SrTiSb (space group I4/mmm, No. 139), keeping the SrScSb lattice by DFT-r2SCAN → lowest optical phonon at the zone centre (negative if imaginary) 70.82 cm⁻¹